GGA-PBEsol run on Ba2YbB2O6Cl [P2_1/m] finished: DOS within ~0.4 eV of E_F = 1.373 states/eV per atom
HISS run on body-centered cubic V, (10-10) face, 11.1 Å film (remark: doubtful: it includes the strain energy of another functional's geometry) finished: surface formation energy = 2.74 J m-2 [measured: V (bcc, Im-3m): mean surface energy 2.5 J/m²]
HSE run on zinc-blende GaP [F-43m], V substituting for Ga, 1 in 27 (remark: doubtful: the step to a band edge, which was taken from another method's bands, may not hold here) finished: computed max. energy gap near E_F = 1.738 eV, computed gap between the highest occupied and lowest unoccupied levels = 1.738 eV [measured: undoped GaP (zinc blende, F-43m): band gap 2.26 eV (indirect)]
r²SCAN run on SrNiGe2 [R-3m], (11-20) face, 4.0 Å film finished: DOS within ~0.2 eV of E_F = 0.721 states/eV per atom
GGA-PBEsol run on Sc4SSe5 [C2/m], P substituting for Se (site 1 of 3), 1 in 15 (remark: doubtful: it relaxed to a cell whose proportions differ from the given one's by over 8%) finished: energy of substitution = 1.70 eV
DFT-LDA run on LaIr2Zn2B [P4/mmm], V_La[0], 24-atom cell finished: DOS within ~0.4 eV of E_F = 0.357 states/eV per atom
GGA-PBEsol run on ordered Ga0.5Al0.5N [Pca2_1], (100) face, 8.2 Å film finished: computed band gap = 2.12 eV
rVV10 run on Au2ClF3 [C2] finished: DOS within ~0.4 eV of E_F = 0.421 states/eV per atom, polycrystalline shear modulus in the Voigt-Reuss-Hill approximation = 7.05 GPa, modulus of elasticity (Hill average) = 19.89 GPa, excess enthalpy over a mechanical mixture of Cmce AuF2 and Cmce AuCl2 = -4.379 meV per atom, ν_H = 0.411
GGA-PBEsol run on Cs5CuSb2 [R-3m], (11-20) face, 15.9 Å film finished: electron affinity (EA) = 1.80 eV
vdW-DF2 run on MoSi2 [Pnma], As substituting for Si (10-fold site), 1 in 16 finished: energy of substitution = 0.62 eV
OFR2 run on MoPt9Cu2 [P4/mmm], neutral Pt-on-Cu antisite, 48-atom cell, from the pure elements (remark: doubtful: it includes the strain energy of another functional's geometry) finished: formation energy E_f = 0.49 eV
r²SCAN run on Nb2Pt9Au [P4/mmm], Ta substituting for Nb, 1 in 8 finished: lattice parameter a = 3.983 Å, c = 11.89 Å, ⟨d⟩ from the doped site to its 12 NNs = 2.787 Å, change in cell volume per atom = -0.015 %